amorphous Ga-Zn mixed oxide with a molar Ga-to-Zn ratio of 1:1, O atom (bonded to 1 Ga and 2 Zn; 3.03 Å from the defect) at an O vacancy (charge 0; the missing O was bonded to 2 Ga and 1 Zn; nearest metals Ga at 1.5 Å, Ga at 1.6 Å, Zn at 2.3 Å, Zn at 3.3 Å and Ga at 3.6 Å) / r2SCAN meta-GGA (remark: such values missed their lab check; a learned potential made the glass) / quadrupole coupling C_Q of ¹⁷O 5.86 MHz / field-gradient asymmetry η 0.60
the aqueous cleavage of the Ga-O bond of GaF2(H2O)-OGa(OH)2(H2O) (a cluster model of Ga2O3) by HF with H3O⁺, 3 further explicit waters, etchant at 1 mol/L, its parts already together, an alternative to the lowest path found, a path on which the metal first binds the new group / PBE0-D3(BJ)/SMD//B3LYP-D4 (remark: this method missed its lab check; the metal has fewer neighbors than in many solids, so may react far more easily than its film; the metal may hold too few waters; ωB97M-V's barriers on metals are below measured ones; forms with a further bridge, which can be much lower, were left out) / Gibbs energy barrier at 25 °C (largest rise from the reactants or any minimum reached first) 36.4 kJ/mol
a single Cr adatom on Ru(0001), with a full layer of H in fcc hollows / r2SCAN+rVV10 (remark: this method missed its lab check on metal adatoms) / adsorption energy from the free atom (negative if bound) -2.393 eV
Cl_O defect in a-In-Ga-O (In/Ga = 2/1), O site, originally CN = 4 with r(O–Ga) = 1.87, 1.89 Å and r(O–In) = 2.41, 2.47 Å, EC − EF = 0, w.r.t. ½Cl₂ and ½O₂ / r2SCAN meta-GGA (remark: a learned potential made the glass; not checked against measurements; one site in one model; includes a lasting rearrangement of the glass) / formation energy (charge +1) 1.79 eV
(101) surface of α-cristobalite SiO₂ with 4.9 Q³ silanols/nm², band of the Si-O stretch of OH bonded to Si (the lower in wavenumber of 2 such; one mode per cell) at the reacting site after the step Zn-O-H* + Hf(NMe2)4 → Zn-O-Hf(NMe2)3* + HNMe2 (earlier: ZnMe2 binds at O-H and loses Me as CH4, then H2O replaces the grafted group's Me with OH, releasing CH4), cell area 1.6 nm² / DFT (PBEsol) (remark: such values missed their lab check in r2SCAN+rVV10; the product may have lower forms) / harmonic wavenumber 897 cm-1
Ca-substituted polar orthorhombic HfO₂ with Ca on 6.25% of cation sites and 3.12% of the O sites vacant to compensate it, (001) film, biaxial strain ε = -2%, one Hf₃₀Ca₂O₆₂ quasirandom cell, lowest-lying unconstrained +P to −P path found, 32 f.u. / HSE06 on r2SCAN+rVV10 geometries / calculated band gap (at the transition state) 5.23 eV
fluorinated monoclinic HfO2(-111), with 18.3 F per nm², one impact of a neutral 25 eV He atom, incident along the normal, aimed at a point 0.1 Å from the highest Hf atom, on a line that passes 0.54 Å from F 1.8 Å above the top and 0.10 Å from Hf at the top, slab at 0 K / r2SCAN molecular dynamics (remark: one trajectory, not a mean) / kinetic energy of the atoms that stay (at the run's end, after 113 fs) 2.24 eV / gain in potential energy (at the run's end, after 113 fs) 4.82 eV / energy carried off by the damping that stands for the surrounding solid (at the run's end, after 113 fs) 0.45 eV
rutile TiO2 (P42/mnm), Ru on Ti's site, charge +1, spin 3/2, about D2h symmetry, nucleus: O with 3 Ti at 1.94 to 1.99 Å, 4.57 Å from the atom with the most spin, mean of 8 alike / HSE06 hybrid DFT (remark: the sign means little, as η is near 1) / quadrupole coupling eQVzz/h of ¹⁷O 1.56 MHz / field-gradient asymmetry η 0.95
TiSi2 (Cmcm), Fe migration by the vacancy mechanism, on Ti's site, paired with a vacancy of Ti, axes a < c < b / PBEsol on r2SCAN geometries (remark: not checked against measurements; an upper bound; activation energies built on it missed their lab check) / migration barrier (along [100]) 4.02 eV / upper bound on the migration barrier (within the (010) plane) 4.44 eV / top of the highest hop in which the guest moves (above the lowest guest-vacancy pair) 3.01 eV
amorphous SnO2 / r2SCAN meta-GGA (remark: a learned potential made the glass; this method missed its lab check) / density 6.41 g/cm³
initially bare TiN(100), then modified (N replaced by 3 Cl: 2.8 per nm²), recoil ejection of N from the surface, kick along the outward normal to the N atom, which has 4 N-Ti bonds to the surface and lies 2.65 Å below the highest atom, 0.71 nm² cell at 0 K / r2SCAN meta-GGA (remark: not checked against measurements) / frozen-atom removal energy (to take neutral N far away with every atom frozen) 8.21 eV
gaseous Co(acac)(CO), name: (acetylacetonato)(carbonyl)cobalt / ωB97X-D3(BJ) / zero-point energy 3.304 eV
aluminium (Fm3̄m, #225), B in an interstitial site at the coherent twin boundary with (111) twin plane / r2SCAN (VASP) (remark: not checked against measurements) / segregation energy (on the lowest site in the fault, negative if bound) -0.240 eV
Ta₂O₅ (amorphous), reaction Ta-O + HCl → Ta-Cl + H-O of one molecule with one Ta-O bond, single reaction site picked for a low TS: breaking bond 1.89 Å, first shell of attacked Ta 5 O, first shell of leaving O 2 Ta, angle at leaving atom 160° / r2SCAN+rVV10 (remark: this method missed its lab check on reaction energies; a learned potential made the glass; the search is unsure in glasses with a metal; the attacked bond doesn't fully break) / free energy of reaction (each gas at 1 bar, 25 °C) 0.61 eV / free energy of reaction (each gas at 1 bar, 400 °C) 1.21 eV / free energy of reaction (each gas at 1 bar, 900 °C) 1.98 eV
Sr-substituted polar orthorhombic Hf₀.₅Zr₀.₅O₂ with Sr on 6.25% of cation sites and 3.12% of the O sites vacant to compensate it, (111) film, biaxial strain ε = 0%, one Hf₁₅Zr₁₅Sr₂O₆₂ quasirandom cell, lowest-lying unconstrained +P to −P path found, 32 f.u. / DFT-LDA (remark: not checked against measurements) / switching barrier 24.5 meV per formula unit
amorphous In-Ga oxide (In:Ga = 1:5), O atom (neighbours Ga at 1.87 Å (which has 5 O), Ga at 1.89 Å (4 O), In at 2.26 Å (6 O); 4.05 Å from the defect) at an O vacancy holding one H (charge 0; as H on metal; the missing O was bonded to 1 In and 2 Ga; nearest metals Ga at 1.9 Å, In at 2.2 Å, Ga at 2.3 Å, Ga at 3.1 Å and Ga at 3.5 Å) / HSE06 on r2SCAN geometries (remark: not checked against measurements; a learned potential made the glass; this form is never the stable one in HSE06) / isotropic ¹⁷O hyperfine coupling -49.8 MHz / principal ¹⁷O hyperfine value (smallest in size) -40.8 MHz / principal ¹⁷O hyperfine value (middle in size) -40.9 MHz / principal ¹⁷O hyperfine value (largest in size) -67.6 MHz
alpha-aluminum(III) oxide, Mnᵢ, in the energetically most favorable arrangement on its migration route / r2SCAN meta-GGA (remark: a rival form or path lies close; not checked against measurements) / relaxation volume (charge +1, Fermi level at the valence band top) 10.2 Å³ / relaxation volume (charge +1, Fermi level at the conduction band bottom) 18.2 Å³
O + Si(CH₃)₄ → OH + Si(CH₂)(CH₃)₃ (abstraction, gas phase) / transition-state theory with Eckart tunneling on CCSD(T)//ωB97X-D3(BJ) (remark: this method's rates of abstraction were about tenfold off measurements) / log10 of the rate constant in cm³ molecule⁻¹ s⁻¹ (100 °C, high-pressure limit) -14.9 / log10 of the rate constant in cm³ molecule⁻¹ s⁻¹ (200 °C, high-pressure limit) -14.2 / log10 of the rate constant in cm³ molecule⁻¹ s⁻¹ (300 °C, high-pressure limit) -13.6 / log10 of the rate constant in cm³ molecule⁻¹ s⁻¹ (400 °C, high-pressure limit) -13.2
adsorbed HCl on CoAl(110) (mixed Al/Co termination, H precoverage 6.6 nm⁻²), surface cell area 0.91 nm² / rev-vdW-DF2 / net Bader charge on the adsorbate -0.11 e / work function change on adsorption 0.52 eV / highest harmonic wavenumber of the adsorbate 2345 cm-1
amorphous Ga-Zn mixed oxide with a molar Ga-to-Zn ratio of 5:1, Zn atom (bonded to 4 O; 3.58 Å from the defect) at an O vacancy holding one H (charge -1; as H on metal; the missing O was bonded to 3 Ga; nearest metals Ga at 1.6 Å, Ga at 1.7 Å, Ga at 2.2 Å, Ga at 3.2 Å and Ga at 3.3 Å) / r2SCAN meta-GGA (remark: such values missed their lab check; a learned potential made the glass; metals trap two of the electrons) / quadrupole coupling C_Q of ⁶⁷Zn -26.0 MHz / field-gradient asymmetry η 0.48
F_O defect in a-In-Ga-O (In/Ga = 1/1), mean for 3 sites with 2 indium and 1 gallium next to the defect anion, Fermi level at the bottom of the conduction band, ½F₂ and ½O₂ as references / HSE06 hybrid DFT (remark: a learned potential made the glass; not checked against measurements; some sites trap no further electrons) / formation energy (charge +1) -0.77 eV
decomposition of *HCOOH to *HCO and *OH on PF₃-modified Mo(110) (PF₃ coverage 3.6 nm⁻²), surface cell area 1.12 nm² / rev-vdW-DF2 (remark: not checked against measurements) / reaction energy (each species adsorbed separately) -1.53 eV
wurtzite aluminium nitride (P6₃mc, #186), Sb_N, overall spin moment 0 μB when the defect charge is +6, 1 μB when it is +5 / HSE06 hybrid DFT (remark: one charge is never the lowest (negative U); an unsure charge correction) / mass-weighted displacement ΔQ between the charge states (+6/+5) 2.87 amu^½ Å / largest displacement of an atom between the charge states (+6/+5) 0.22 Å
amorphous ZrSiO4, one Ne atom, at one cell's lowest site, centred 2.81 Å from the nearest atom of the undisturbed glass, closest contact Ne to O 2.83 Å, at rest / r2SCAN+rVV10 (remark: a learned potential made the glass) / harmonic wavenumber of the guest with the glass held still (highest mode) 110 cm-1 / harmonic wavenumber of the guest with the glass held still (2nd highest mode) 60 cm-1 / harmonic wavenumber of the guest with the glass held still (3rd highest mode) 40 cm-1